When the inclusion of four cubically stacked layers on (0001) in Ge (P63/mmc) (both faces together, repeated every 59 Å) is calculated with HSE06 on r2SCAN geometries (remark: not checked against measurements), the calculated reference band gap, defect-free bulk is 0.397 eV.
We ran DFT (r2SCAN) on nitrogen replacing phosphorus (N_{P}) in zinc-blende AlP (neutral) and found that its N displacement from the ideal lattice site is 0.00 Å.
We ran r2SCAN+rVV10//rev-vdW-DF2 on the dissociation of Mo(CH₃C(CH₂)(CH₃)N)* into Mo* and CH₃C(CH₂)(CH₃)N* on Si-terminated Mo₅Si₃(110) (remark: this method puts whole depositions too far uphill) and found that its ΔEr (each adsorbed species calculated separately) is 0.36 eV.
When the protonolysis reaction TaCl₅(g) + H₂O₂(g) → Ta(OOH)Cl₄(g) + HCl(g) is calculated with transition-state theory with Eckart tunneling on CCSD(T)//ωB97X-D3(BJ) (remark: the same calculation in ωB97M-V missed its lab check on rates; its basis overbinds saddles with such heavy atoms, so the barrier is probably too low), the log10 rate constant (cm3 molecule-1 s-1, 100 °C, high-P limit) is -16.1, the log10 rate constant (cm3 molecule-1 s-1, 200 °C, high-P limit) is -15.7, the log10 rate constant (cm3 molecule-1 s-1, 300 °C, high-P limit) is -15.3 and the log10 rate constant (cm3 molecule-1 s-1, 400 °C, high-P limit) is -15.0.
When a (0001)-cut slab of B4 (wurtzite, P63mc) ZnO with 10 cationic layers and vacuum on both sides (bare) is calculated with r2SCAN+rVV10 (remark: not checked against measurements; the relaxation didn't fully converge), the interlayer spacing between cation layers 1 and 2 (numbered from the positively polarized surface) is 2.534 Å, the interlayer spacing between cation layers 2 and 3 (numbered from the positively polarized surface) is 2.567 Å, the interlayer spacing between cation layers 3 and 4 (numbered from the positively polarized surface) is 2.561 Å, the interlayer spacing between cation layers 4 and 5 (numbered from the positively polarized surface) is 2.560 Å, the interlayer spacing between cation layers 5 and 6 (numbered from the positively polarized surface) is 2.571 Å and the interlayer spacing between cation layers 6 and 7 (numbered from the positively polarized surface) is 2.570 Å.
We ran r2SCAN ΔSCF on HSE06 geometries on a Zr atom (bonded to 5 O at 1.90 to 2.21 Å; 2.8 Å into the amorphous ZrO2 from the SiO2/ZrO2 interface nearest the channel's lower face) in a stack of ZrO2/SiO2 on Si(001) (remark: atoms' shifts narrowly missed their lab check; one small model of the interface; a final state kept from drawing electrons into an empty level) and found that its Zr 3d chemical shift from the average binding energy in the bulk-like region of the amorphous ZrO₂ is -0.06 eV.
When Al₃Hf₂ (Fdd2) (r2SCAN structure, axes c < a < b) is calculated with LAK + Boltzmann transport with a constant relaxation time (remark: the same calculation in r2SCAN missed its lab check on Hall coefficients for a constant mean free path), the ordinary Hall coefficient R0 at 295 K in a weak field parallel to a (negative for electron-like carriers) is 3.48 ×10⁻¹⁰ m³/C, the normal Hall coefficient at 295 K (low field along b, negative for n-type conduction) is 2.79 ×10⁻¹⁰ m³/C, the 295 K low-field ordinary Hall coefficient (B along c, electrons negative, holes positive) is 3.86 ×10⁻¹⁰ m³/C and the ordinary ⟨RH⟩ (295 K, B → 0, orientation average) is 3.38 ×10⁻¹⁰ m³/C.
We ran RPBE + transition-state theory with r2SCAN vibrations on a copper interstitial (Cuᵢ) in Al₂Cu (I4/mcm) (remark: the same calculation in r2SCAN missed its lab check on diffusion in compounds) and found that its log10 of the basal-plane defect diffusion coefficient in cm²/s at 300 °C is -10.6.
When H_i in a-In-Zn-O (In:Zn = 1:1) (162-atom sample no. 5, Fermi level at the conduction band minimum, against ½H2) is calculated with DD-PBE0 (remark: a learned potential made the glass; the activation energy is too high, to judge by measurements), the ΔEf(min) + ΔEm(long-range) for charge state +1 is 0.16 eV.
When ruthenium replacing silicon (Ru_{Si}) in 4H-SiC (in its lowest form at each charge) is calculated with DD-r2SCAN (remark: not checked against measurements), the V_rel (q = -1, EF = VBM) is 6.3 Å^3, the ΔV_rel (q = -1, EF = EC) is 5.8 Å^3, the formation energy shift per percent of tensile biaxial (001) strain, q = -1, at EF = EV is -84 meV/% and the formation energy change per unit tensile strain under [100] uniaxial stress, q = -1, EF at the valence band maximum is -33 meV/%.
When gaseous IrO2 (10 Pa in 100 Pa of N2) is calculated with unimolecular rate theory on r2SCAN-D4//PBE0-D3(BJ) (remark: the same calculation in ωB97M-V missed its lab check on main-group rates; the program warned about an electronic state), the lg(k/s⁻¹) at 100 °C, total for one-step unimolecular decomposition is -57.6, the lg(k/s⁻¹) at 200 °C, total for one-step unimolecular decomposition is -43.4, the lg(k/s⁻¹) at 300 °C, total for one-step unimolecular decomposition is -34.2 and the lg(k/s⁻¹) at 400 °C, total for one-step unimolecular decomposition is -27.8.
When an unsupported (101̄0) film with a thickness of 0.84 nm, made of MoP (P6̄m2) (6 atomic layers, unlike faces with the top one P-terminated, 300 K, current along [0001]) is calculated with PBEsol + non-self-consistent spin-orbit coupling on rescaled r2SCAN geometries (remark: not checked against measurements), the ballistic Landauer conductance per unit width at μ − EF = -0.2 eV is 8.70 G₀/nm, the ballistic Landauer conductance per unit width at μ − EF = -0.1 eV is 9.70 G₀/nm, the ballistic Landauer conductance per unit width at μ − EF = +0.1 eV is 7.35 G₀/nm and the ballistic Landauer conductance per unit width at μ − EF = +0.2 eV is 5.91 G₀/nm.
When wurtzite Al0.75Sc0.25N with Y on 8.33% of the cation sites ((0001) film at +1% biaxial strain, one quasi-random Al32Sc12Y4N48 cell, single domain) is calculated with DFT (LDA) (remark: not checked against measurements), the stiffness coefficient C11 is 284 GPa, the stiffness coefficient C12 is 150 GPa, the stiffness coefficient C13 is 134 GPa, the stiffness coefficient C33 is 189 GPa and the stiffness coefficient C44 is 102 GPa.
We ran RPBE//rev-vdW-DF2 on the reaction CH3I* → CH3* + I* on Co/Si-terminated CoSi(100) and found that its Ea from the adsorbed reactant is 0.67 eV and its apparent activation barrier, referenced to the gas-phase reactant is 0.30 eV.
When the surface step NH₃* + F* ⟶ NH₂* + HF* on RuSi(110) with the CsCl structure and mixed Ru/Si termination is calculated with RPBE//rev-vdW-DF2 (remark: not checked against measurements), the ΔEr (each adsorbed species calculated separately) is 1.27 eV.
When gaseous ReMe4⁻ (anion of: tetramethylrhenium) is calculated with ωB97M-V//ωB97X-D3(BJ), the spin degeneracy of the electronic ground state is 1.
When individual Ag atom on a free-standing 1H-MoS₂ membrane with a defect cut from its upper face by removing one Mo and three S atoms bonded to it is calculated with rev-vdW-DF2 on r2SCAN+rVV10 geometries (remark: not checked against measurements; leaving the opening costs more), the Ea for penetration of the sheet from above, from the landing site is 0.37 eV and the Ea for penetration of the sheet from below, from the landing site is 0.32 eV.
When migration of the boron interstitial in Al₃Ti (I4/mmm) (in the fastest direction, within the (001) plane) is calculated with RPBE + harmonic transition-state theory on rescaled r2SCAN geometries and vibrations (remark: not checked against measurements), the log10 diffusivity (m²/s, T = 100 °C) is -23.4, the log10 diffusivity (m²/s, T = 400 °C) is -15.7, the log10 diffusivity (m²/s, T = 800 °C) is -12.2, the apparent activation energy of the diffusion coefficient at 400 °C is 1.27 eV and the log10 of the diffusion pre-exponential factor D0 (m²/s) at 400 °C is -6.2.
We ran DFT (r2SCAN) on an In atom (bonded to 6 O; 3.50 Å from the defect) at interstitial H (charge -1; as H on metal; nearest metals Zn at 1.7 Å, In at 1.8 Å, Zn at 2.6 Å, Ga at 3.2 Å and Zn at 3.2 Å) in amorphous In-Ga-Zn-O (In:Ga:Zn = 1:1:4) (remark: not checked against measurements; a learned potential made the glass; usually not the lowest form at this charge; without the cell's charged background, about 0.2 eV higher per unit of positive charge; with the core hole its sign may differ) and found that its initial-state In 1s core-level binding energy shift relative to the In average in the defect-free film is -0.22 eV and its In 1s binding energy shift without final-state effects, relative to the same atom in the absence of the defect is -0.03 eV.
When an O atom (bonded to 2 Al at 1.74 to 1.75 Å with an angle of 107°; 3.7 Å from the defect's centre; 5.4 Å into the amorphous Al2O3 from the interface) at interstitial H (charge -1; 5.4 Å into the amorphous Al2O3 from the interface) in a stack of bilayer of a-Al₂O₃ on top of a-SiO₂ is calculated with HSE06 ΔSCF (remark: atoms' shifts narrowly missed their lab check; one small model of the interface; includes a wider rearrangement of the stack; atoms move off their sites), the O 1s BE shift (reference: mean peak position inside the amorphous Al₂O₃, defect absent) is -1.32 eV.
We ran DFT (r2SCAN) on an O atom (bonded to 2 In and 1 Zn at 1.89 to 2.06 Å) (the lower in coupling of 2 such) in melt-quenched amorphous InGaZnO₄ (quench rate 3 K/ps) (defect-free, quenched sample 3) (remark: such values missed their lab check; a learned potential made the glass) and found that its ¹⁷O quadrupolar coupling constant C_Q is 4.53 MHz and its asymmetry parameter η of the electric field gradient tensor is 0.36.
We ran r2SCAN-D4//ωB97X-D3(BJ) on the gas-phase silylation MoCl4 + Si2H6 → Mo(SiH3)Cl3 + SiH3Cl (remark: not checked against measurements) and found that its enthalpy of reaction at 298 K is 1.5 kJ mol⁻¹.
We ran DFT (r2SCAN) on an Ru-atom interstitial in amorphous SiCN:H film material with hydrogen concentration of 21 at.% (charge -1, mean over cells' lowest sites) (remark: the glass is a bond-switching model; the guest binds to a flaw of the glass in some cells) and found that its net Bader charge of Ru is -0.40 e and its total magnetic moment is 1 Bohr magnetons.
We ran DFT (r2SCAN) on a Ga atom (bonded to 4 O; 2.31 Å from the defect) at an O vacancy (charge +2; the missing O was bonded to 3 Ga; nearest metals Ga at 2.3 Å, Ga at 2.3 Å, Ga at 2.6 Å, Ga at 2.8 Å and Ga at 3.5 Å) in amorphous Ga-Zn oxide (Ga:Zn = 5:1) (remark: such values missed their lab check; a learned potential made the glass) and found that its ⁷¹Ga quadrupole coupling constant (C_Q) is -30.7 MHz and its asymmetry parameter η of the electric field gradient tensor is 0.84.
When the gas-phase dissociation AlMe2(OCH2CF3)⁻ → AlMe2 + OCH2CF3⁻ is calculated with ωB97M-V//ωB97X-D3(BJ) (remark: not checked against measurements), the dissociation energy (T = 0 K) is 2.89 eV.
We ran DFT (r2SCAN) on an O atom (bonded to 1 In, 1 Ga and 1 Zn; 2.53 Å from the defect) at interstitial H (charge -1; as H on metal; nearest metals Ga at 1.6 Å, Ga at 2.5 Å, Zn at 2.8 Å, Zn at 2.9 Å and Zn at 3.4 Å) in amorphous In-Ga-Zn-O (In:Ga:Zn = 1:3:2) (remark: not checked against measurements; a learned potential made the glass; usually not the lowest form at this charge; includes a lasting rearrangement of the glass; without the cell's charged background, about 0.2 eV higher per unit of positive charge; with the core hole its sign may differ) and found that its initial-state O 1s core-level binding energy shift relative to the O average in the defect-free film is -0.28 eV and its O 1s binding energy shift without final-state effects, relative to the same atom in the absence of the defect is -0.05 eV.
When Ta on Al's site in Al7BN8 (Cm) (an ordered alloy, on the 4b site with 4 N neighbours at a mean 1.90 Å) is calculated with hybrid DFT (HSE06) (remark: spin-orbit coupling matters here, and is left out; less sure for a partly filled d or f shell; the host's gap may be too narrow), the (+2/+1) defect level above the top of the valence band is 3.20 eV, the (+2/+1) defect level below the bottom of the conduction band is 1.86 eV, the (+1/0) defect level above the top of the valence band is 3.48 eV, the donor ionization energy (+1/0) is 1.57 eV, the acceptor ionization energy (0/−1) is 4.16 eV and the (0/−1) defect level below the bottom of the conduction band is 0.89 eV.
When the oxygen-oxygen pair (Oᵢ–Oᵢ) in monoclinic HfO₂ (P2₁/c) (charge -1, spin 1/2, about C1 symmetry, nucleus: O with 3 Hf at 2.03 to 2.11 Å and 1 O at 2.27 Å, 2.27 Å from the atom with the most spin) is calculated with hybrid DFT (HSE06) (remark: this charge is never the stable one), the ¹⁷O Fermi contact term is -2.67 MHz, the anisotropic ¹⁷O hyperfine coupling constant b (A∥ = a + 2b) is -4.38 MHz, the ¹⁷O quadrupole coupling constant is 2.22 MHz, the ηQ is 0.52, the integrated spin magnetization in the atom's Voronoi volume is 0.022 electrons and the l = 0 projected spin population in the atom's PAW sphere is 0.001 electrons.
We ran DFT (r2SCAN) on H interstitial in 2:1:3 (In:Ga:Zn) amorphous In-Ga-Zn oxide (162-atom sample no. 4, Fermi level at the conduction band minimum, against ½H2) (remark: a learned potential made the glass; not checked against measurements; the trap may ionise in a larger cell) and found that its ΔEf of OH adjacent to two trapped electrons at its lowest-energy site (q = -1) is 0.34 eV.
When the reaction S(surface) + HF(g) + 1/2 H2(g) → F(surface) + H2S(g) on F-doped monolayer MoS₂, F substituting for S at 1.4 nm⁻² (1.40 nm² cell) is calculated with RPBE//r2SCAN+rVV10 (remark: not checked against measurements), the avg. reaction energy, zero to current coverage is 1.94 eV.
We ran LAK on r2SCAN geometries on a Zn atom (neighbours O at 1.89, 2.00, 2.01 and 2.05 Å; nearest metal Zn at 2.82 Å; 2.89 Å from the defect) at interstitial H (charge 0; as H on metal; nearest metals Zn at 1.8 Å, Zn at 1.8 Å, Zn at 2.7 Å, Zn at 2.9 Å and Zn at 2.9 Å) in amorphous Ga-Zn mixed oxide with a molar Ga-to-Zn ratio of 1:5 (remark: a learned potential made the glass; the isotropic part lacks core polarization; this form is never the stable one in HSE06) and found that its isotropic ⁶⁷Zn hyperfine coupling constant is -6.0 MHz, its zinc-67 principal hyperfine parameter A of smallest magnitude is -5.6 MHz, its intermediate-magnitude principal value of the ⁶⁷Zn hyperfine tensor is -6.1 MHz and its largest-magnitude ⁶⁷Zn A-tensor principal component is -6.4 MHz.
When the gas-phase dissociation BCl(NMe3)⁺ → B(NMe3)⁺ + Cl is calculated with ωB97M-V//ωB97X-D3(BJ) (remark: not checked against measurements), the dissociation energy (T = 0 K) is 3.94 eV.